orthorhombic Cd2MgSe3 (Imm2) was studied in DFT (r2SCAN), where its total (electronic + ionic) dielectric constant equals 9.
orthorhombic Al2MgLi6 (Pnnm) was studied in G₀W₀@r2SCAN, where its excited-electron lifetime at 2 eV from one-shot GW equals 7.9 fs, its electron IMFP at 2 eV (G0W0) equals 4.1 nm, its electron IMFP at 5 eV (G0W0) equals 1.1 nm, its G0W0 hole lifetime at 2 eV equals 2.4 fs and its hole IMFP at 2 eV (G0W0) equals 1.2 nm.
Within r2SCAN, for one domain at 0 K, tetragonal BeCd3S4 (I-42m) is found to have an abs(d33) of 0.0 pC/N.
orthorhombic ZrCuKS3 (Cmcm) was studied in DFT (r2SCAN), where its cell volume per atom equals 22 Å³/atom.
Y2Zr2N3 (R-3m) was studied in DFT (r2SCAN), where its highest magnetic moment on any atom equals 0.09 μB, its saturation magnetic polarisation Js equals 0.00 T, its absolute spin polarisation at the Fermi level equals 0.00 % and its energy of the lowest non-ferromagnetic order relative to the ferromagnetic state equals -11 meV per magnetic atom.
Within DFT (r2SCAN), orthorhombic AuPd2Zr2 (Cmcm) is found to have an average interband ε2 from 800 to 2500 nm of 33.1, a mean absorption cross section per unit volume of a small sphere in water at wavelengths from 700 to 1350 nm of 7.4 μm² per μm³ and a mean absorption cross section per unit volume of a small sphere in water at wavelengths from 400 to 700 nm of 13.4 μm² per μm³.
orthorhombic In2PbO5 (Cmcm) was studied in DFT (r2SCAN), where its B0 equals 140 GPa.
monoclinic ZnCu2GeSe2S2 (C2) was studied in r2SCAN's bands fitted to HSE06's (with spin-orbit coupling), where its SOC-included HSE06 gap of the input bands equals 1.19 eV.
Within DFT (r2SCAN), cubic In2Zr6N (Fm-3m) (remark: the magnetic order is undecided) is found to have a magnetization M of 0.1 μ_B/atom.
The (301) surface of BiMg2O2(PO4) (Pnma) was studied in DFT (r2SCAN), where its ionisation energy equals 5.3 eV.
tetragonal PtCs2I4 (P4/mmm) was studied in r2SCAN+rVV10, where its energy of the next band above the CBM at the same k-point, relative to the CBM equals 3.22 eV, its minimum splitting between the top two valence bands near the VBM equals 0.00 eV, its hole effective mass in the lightest direction equals 2.40 m_0, its maximum eigenvalue of the hole effective-mass tensor equals 8.34 m_0, its abs(Ev↑ − Ev↓) equals 0.00 eV and its energy separation to the next band at the valence band maximum equals 0.00 eV.
Within DFT (PBEsol), the (10-12) surface of LaCuSi (P63/mmc) is found to have a surface energy of 1.1 J/m2.
orthorhombic AlMg2CuSe4 (Pmn21) was studied in r2SCAN+rVV10, where its pressure coefficient of the mean refractive index equals 1.97 10⁻³ per GPa, its maximum stress-optic coefficient equals 15.65 per TPa, its maximum acousto-optic figure of merit M2 for longitudinal waves equals 1.61 10⁻¹⁵ s³/kg and its maximum Brillouin figure of merit n⁷p²/(ρv) equals 82.3 10⁻⁹ m² s/kg.
imiterite (HgAg2S2) was studied in DFT (r2SCAN), where its theoretical density equals 7.69 g/cm^3, its formation energy ΔEcp relative to the most competing phases equals 13 meV/atom and its E_coh equals 2.57 eV per atom. In experiments on it, the density is 7.85 g/cm³ (imiterite).
Within DFT (r2SCAN), ZrSiPo (P4/nmm) is found to have a theoretical density of 7.33 g/cm^3, a formation energy ΔEcp relative to the most competing phases of 1 meV/atom, an E_coh of 4.88 eV per atom and a N(EF) of 0.26 per eV per atom.
chalcopyrite BeSiAs2 was studied in MPB, on r2SCAN+rVV10 with the gap of HSE06, where its minimum waveguide pitch (two guides, λ = 1550 nm) equals 1173 nm.